Simulation summary

The reaction O-H* + SiMe3(OEt) → O-SiMe3* + EtOH (first ligand exchange) on α-cristobalite SiO2(101) with 4.9 single silanols per nm² (1.63 nm² cell) was studied in ωB97M-V//r2SCAN+rVV10 with a CCSD(T) cluster correction (remark: r2SCAN+rVV10 missed its lab check on barriers), where its Ea from the adsorbed state equals 1.30 eV, its ETS − E(separated reactants) equals 0.42 eV, its reverse barrier from the adsorbed products equals 1.76 eV and its overall energy barrier including desorption (largest rise from any state to a later one) equals 1.30 eV. The reaction PH3 → PH2* + H* on a-Al2O3 with a surface OH coverage of 7.2 per nm² (1.11 nm² supercell) was studied in ωB97M-V//r2SCAN+rVV10 (remark: r2SCAN+rVV10 missed its lab check on barriers; includes a surface proton's move; one patch of a glass that a learned potential made; the slab has a lower form), where its activation barrier relative to the adsorbed state equals 2.50 eV. Within rev-vdW-DF2//r2SCAN+rVV10, the etch step (*N)SiF3 + HCl(g) → *NH + SiClF3(g) (HCl breaking the last Si-N back bond; once the site has reacted with 2 HF) on β-Si3N4(0001) with 6.0 OH and 6.0 NH per nm² (1.50 nm² cell) (remark: r2SCAN+rVV10 missed its lab check on barriers; the reference surface relaxed to a lower form; the surface is metastable, as it has a lower form) is found to have an Ea (from the adsorbed state) of 1.00 eV, an energy of the transition state with respect to the infinitely separated reactants of 0.58 eV and a reverse barrier from the adsorbed products of 1.08 eV. Within rev-vdW-DF2//r2SCAN+rVV10, the reaction AcOH → C2H3O2* + H* (by C-H scission; AcOH = acetic acid) on clean Mo(110) (1.12 nm² supercell) (remark: r2SCAN+rVV10 missed its lab check on barriers; the adsorbed molecule has a nearly broken bond) is found to have an activation barrier relative to the adsorbed state of 0.68 eV. Within r2SCAN+rVV10, the etch step (*Si)2Si(OH)2 + H2O(g) + H2O(g) → (*Si)Si(OH)3 + *SiH + H2O(g) (H2O breaking the Si-Si back bond, with a second H2O as the proton's relay; once the site has reacted with 1 H2O) on dimer-reconstructed Si(100)-(2×1) surface with each dimer atom capped by one H (1.18 nm² surface cell) (remark: this method missed its lab check on barriers) is found to have an Ea from the adsorbed state of 1.41 eV, an ETS − E_separated reactants of 0.35 eV and a reverse barrier from the adsorbed products of 1.55 eV. Within RPBE//r2SCAN+rVV10, the reaction B2H6(g) → BH3* + BH3(g) (dissociative adsorption; one BH3 stays on the Ge rest atom) at an adatom and the nearest rest atom (bare Ge and bare Ge) on bare Ge(111)-(2×2) surface with adatoms (1.66 nm² surface cell) (remark: r2SCAN+rVV10 missed its lab check on barriers; the products lie above the transition state; the saddle covers only part of the step) is found to have an Ea from the adsorbed state of 0.34 eV, an ETS − E(separated reactants) of 0.50 eV and an overall energy barrier including desorption (largest rise from any state to a later one) of 1.08 eV. Within HSE06-D3(BJ)//r2SCAN+rVV10, the etch step (*Ge)2(*SiH)GeF + HF(g) + H2O(g) → (*Ge)(*SiH)GeF2 + *GeH + H2O(g) (HF breaking the Ge-Ge back bond, with H2O as the proton's relay) on 2×1-reconstructed Si0.5Ge0.5(100) surface, one H per dimer atom (1.22 nm² surface cell) (remark: r2SCAN+rVV10 missed its lab check on barriers; one random arrangement of the alloy) is found to have an Ea from the adsorbed state of 1.79 eV, an ETS − E_separated reactants of 0.84 eV and a reverse barrier from the adsorbed products of 1.10 eV.